Simulation summary

PBEsol predicts that Ga$_3$AsSb$_2$ in P-3m1 has a bulk elastic modulus of 68 GPa.